First-principles data

crystal & space group & functional & remark & enthalpy of formation [eV/atom] \\
\hline
RbCsMgBrCl₃ & I4mm, No. 107 & DFT (PBEsol) & - & -1.98 \\
Ca₂AgSn & Fm3̄m, No. 225 & DFT-LDA & - & -0.61 \\
CrAlGa₃ & R3̄m, No. 166 & DFT (r2SCAN) & - & -0.08 \\
AlIn₃Ga₂As₂P₄ & C2, No. 5 & SCAN & doubtful: it includes the strain energy of another functional's geometry & -0.40 \\
SrMgCu₂Zn₂ & P3̄m1, No. 164 & DFT (r2SCAN) & - & -0.17 \\
RhIrNi₂Al₄ & Pmm2, No. 25 & MS-B86bl & - & -0.87 \\
BaPtAl₂ & R3̄m, No. 166 & PET-OMat-S (machine-learned potential) & - & -0.73 \\
CsBaCO3F & P-6m2 & DFT (r2SCAN) & - & -2.61 \\
Pb₂AlTaO₆ & Fm3̄m, No. 225 & DFT-LDA & doubtful: it includes the strain energy of another functional's geometry & -2.62 \\
Sr2Ni3P4 & P-4m2 & hybrid DFT (HSE06) & doubtful: it includes the strain energy of another functional's geometry & -0.75 \\
Na₂BiInSe₄ & P2/m, No. 10 & r²SCAN+rVV10+SOC & - & -0.88 \\
Au₂Ni₂SnSb & I4mm, No. 107 & SevenNet-l3i5 (machine-learned potential) & - & -0.11 \\